gaseous 4-ClC6H4NH2, name: 4-chloroaniline by binary-encounter-Bethe (BEB) theory on Hartree-Fock orbitals with an ωB97M-V threshold (remark: not checked against measurements) → total cross section for ionization by electron impact at 8 eV 0.0174 Å², total cross section for ionization by electron impact at 10 eV 0.535 Å², total cross section for ionization by electron impact at 12 eV 1.30 Å², total cross section for ionization by electron impact at 15 eV 2.96 Å², total cross section for ionization by electron impact at 20 eV 6.41 Å², total cross section for ionization by electron impact at 30 eV 11.8 Å²
gaseous AlMe, name: methylaluminium by binary-encounter-Bethe (BEB) theory on Hartree-Fock orbitals with an ωB97M-V threshold (remark: not checked against measurements) → total cross section for ionization by electron impact at 8 eV 0.0878 Å², total cross section for ionization by electron impact at 10 eV 0.887 Å², total cross section for ionization by electron impact at 12 eV 1.58 Å², total cross section for ionization by electron impact at 15 eV 2.60 Å², total cross section for ionization by electron impact at 20 eV 4.36 Å², total cross section for ionization by electron impact at 30 eV 6.24 Å²
gaseous Sn(OEt), name: ethoxotin by binary-encounter-Bethe (BEB) theory on Hartree-Fock orbitals with an ωB97M-V threshold (remark: not checked against measurements) → total cross section for ionization by electron impact at 8 eV 0.432 Å², total cross section for ionization by electron impact at 10 eV 1.02 Å², total cross section for ionization by electron impact at 12 eV 1.65 Å², total cross section for ionization by electron impact at 15 eV 2.90 Å², total cross section for ionization by electron impact at 20 eV 5.29 Å², total cross section for ionization by electron impact at 30 eV 8.53 Å²
gaseous BF2(OH2), name: aquadifluoroboron by binary-encounter-Bethe (BEB) theory on Hartree-Fock orbitals with an ωB97M-V threshold (remark: not checked against measurements) → total cross section for ionization by electron impact at 8 eV 0.00619 Å², total cross section for ionization by electron impact at 10 eV 0.201 Å², total cross section for ionization by electron impact at 12 eV 0.384 Å², total cross section for ionization by electron impact at 15 eV 0.604 Å², total cross section for ionization by electron impact at 20 eV 1.16 Å², total cross section for ionization by electron impact at 30 eV 2.88 Å²
gaseous HfF3(NH3), name: amminetrifluorohafnium by binary-encounter-Bethe (BEB) theory on Hartree-Fock orbitals with an ωB97M-V threshold (remark: not checked against measurements; Hartree-Fock's electronic state may differ from DFT's) → total cross section for ionization by electron impact at 8 eV 0.198 Å², total cross section for ionization by electron impact at 10 eV 0.559 Å², total cross section for ionization by electron impact at 12 eV 0.857 Å², total cross section for ionization by electron impact at 15 eV 1.19 Å², total cross section for ionization by electron impact at 20 eV 2.42 Å², total cross section for ionization by electron impact at 30 eV 5.19 Å²
gaseous Al(OAc)2, name: bis(acetato)aluminium by binary-encounter-Bethe (BEB) theory on Hartree-Fock orbitals with an ωB97M-V threshold (remark: not checked against measurements) → total cross section for ionization by electron impact at 8 eV 0.260 Å², total cross section for ionization by electron impact at 10 eV 0.701 Å², total cross section for ionization by electron impact at 12 eV 1.05 Å², total cross section for ionization by electron impact at 15 eV 1.79 Å², total cross section for ionization by electron impact at 20 eV 4.38 Å², total cross section for ionization by electron impact at 30 eV 9.30 Å²
gaseous AlMe(NiPr2), name: (diisopropylamido)(methyl)aluminium by binary-encounter-Bethe (BEB) theory on Hartree-Fock orbitals with an ωB97M-V threshold (remark: not checked against measurements) → total cross section for ionization by electron impact at 8 eV 0.348 Å², total cross section for ionization by electron impact at 10 eV 0.947 Å², total cross section for ionization by electron impact at 12 eV 1.68 Å², total cross section for ionization by electron impact at 15 eV 3.67 Å², total cross section for ionization by electron impact at 20 eV 9.05 Å², total cross section for ionization by electron impact at 30 eV 16.8 Å²
gaseous Zr(OiPr)2, name: diisopropoxozirconium by binary-encounter-Bethe (BEB) theory on Hartree-Fock orbitals with an ωB97M-V threshold (remark: not checked against measurements; Hartree-Fock's electronic state may differ from DFT's; a ground state's spin is unsure; spin-contaminated) → total cross section for ionization by electron impact at 8 eV 1.43 Å², total cross section for ionization by electron impact at 10 eV 2.48 Å², total cross section for ionization by electron impact at 12 eV 3.29 Å², total cross section for ionization by electron impact at 15 eV 5.19 Å², total cross section for ionization by electron impact at 20 eV 9.88 Å², total cross section for ionization by electron impact at 30 eV 16.9 Å²
gaseous GeMe3(Me-amd), name: (N,N'-dimethylacetamidinato)trimethylgermane by binary-encounter-Bethe (BEB) theory on Hartree-Fock orbitals with an ωB97M-V threshold (remark: not checked against measurements) → total cross section for ionization by electron impact at 8 eV 0.0931 Å², total cross section for ionization by electron impact at 10 eV 0.523 Å², total cross section for ionization by electron impact at 12 eV 1.34 Å², total cross section for ionization by electron impact at 15 eV 3.34 Å², total cross section for ionization by electron impact at 20 eV 9.10 Å², total cross section for ionization by electron impact at 30 eV 17.7 Å²
gaseous OsMe, name: methylosmium by binary-encounter-Bethe (BEB) theory on Hartree-Fock orbitals with an ωB97M-V threshold (remark: not checked against measurements; Hartree-Fock's electronic state may differ from DFT's) → total cross section for ionization by electron impact at 8 eV 0.0312 Å², total cross section for ionization by electron impact at 10 eV 0.570 Å², total cross section for ionization by electron impact at 12 eV 1.27 Å², total cross section for ionization by electron impact at 15 eV 2.61 Å², total cross section for ionization by electron impact at 20 eV 4.80 Å², total cross section for ionization by electron impact at 30 eV 7.44 Å²
gaseous Bi(SiH3), name: (silyl)bismuth by binary-encounter-Bethe (BEB) theory on Hartree-Fock orbitals with an ωB97M-V threshold (remark: not checked against measurements) → total cross section for ionization by electron impact at 8 eV 0.138 Å², total cross section for ionization by electron impact at 10 eV 1.20 Å², total cross section for ionization by electron impact at 12 eV 2.48 Å², total cross section for ionization by electron impact at 15 eV 4.29 Å², total cross section for ionization by electron impact at 20 eV 6.73 Å², total cross section for ionization by electron impact at 30 eV 9.44 Å²
gaseous Ru(N2), name: (dinitrogen)ruthenium by binary-encounter-Bethe (BEB) theory on Hartree-Fock orbitals with an ωB97M-V threshold (remark: not checked against measurements; Hartree-Fock's electronic state may differ from DFT's) → total cross section for ionization by electron impact at 8 eV 0.174 Å², total cross section for ionization by electron impact at 10 eV 1.02 Å², total cross section for ionization by electron impact at 12 eV 2.06 Å², total cross section for ionization by electron impact at 15 eV 3.37 Å², total cross section for ionization by electron impact at 20 eV 5.25 Å², total cross section for ionization by electron impact at 30 eV 7.84 Å²
gaseous AlCl(NMe3), name: chloro(trimethylamine)aluminium by binary-encounter-Bethe (BEB) theory on Hartree-Fock orbitals with an ωB97M-V threshold (remark: not checked against measurements) → total cross section for ionization by electron impact at 8 eV 0.260 Å², total cross section for ionization by electron impact at 10 eV 1.17 Å², total cross section for ionization by electron impact at 12 eV 2.02 Å², total cross section for ionization by electron impact at 15 eV 3.83 Å², total cross section for ionization by electron impact at 20 eV 7.43 Å², total cross section for ionization by electron impact at 30 eV 12.5 Å²
gaseous MoCpMe2, name: (cyclopentadienyl)dimethylmolybdenum by binary-encounter-Bethe (BEB) theory on Hartree-Fock orbitals with an ωB97M-V threshold (remark: not checked against measurements; Hartree-Fock's electronic state may differ from DFT's; a ground state's spin is unsure) → total cross section for ionization by electron impact at 8 eV 0.146 Å², total cross section for ionization by electron impact at 10 eV 0.596 Å², total cross section for ionization by electron impact at 12 eV 1.81 Å², total cross section for ionization by electron impact at 15 eV 4.13 Å², total cross section for ionization by electron impact at 20 eV 8.91 Å², total cross section for ionization by electron impact at 30 eV 15.6 Å²
gaseous MoCl(OEt), name: chloro(ethoxo)molybdenum by binary-encounter-Bethe (BEB) theory on Hartree-Fock orbitals with an ωB97M-V threshold (remark: not checked against measurements; Hartree-Fock's electronic state may differ from DFT's) → total cross section for ionization by electron impact at 8 eV 0.0222 Å², total cross section for ionization by electron impact at 10 eV 0.243 Å², total cross section for ionization by electron impact at 12 eV 0.633 Å², total cross section for ionization by electron impact at 15 eV 2.21 Å², total cross section for ionization by electron impact at 20 eV 5.42 Å², total cross section for ionization by electron impact at 30 eV 9.95 Å²
gaseous Sb(SH)2, name: bis(sulfanyl)antimony by binary-encounter-Bethe (BEB) theory on Hartree-Fock orbitals with an ωB97M-V threshold (remark: not checked against measurements) → total cross section for ionization by electron impact at 8 eV 0.107 Å², total cross section for ionization by electron impact at 10 eV 0.536 Å², total cross section for ionization by electron impact at 12 eV 1.57 Å², total cross section for ionization by electron impact at 15 eV 3.71 Å², total cross section for ionization by electron impact at 20 eV 6.93 Å², total cross section for ionization by electron impact at 30 eV 10.6 Å²